DFT results

formula  system  method  total net spin on iron atoms [electrons]  total net spin on gallium atoms [electrons]  total net spin on nitrogen atoms [electrons]  total net spin on phosphorus atoms [electrons]
gallium nitride  P_N-Fe_Ga, charge 0, spin 5/2, about C3v symmetry  r2SCAN on HSE06 geometries  3.86  0.17  0.77  0.20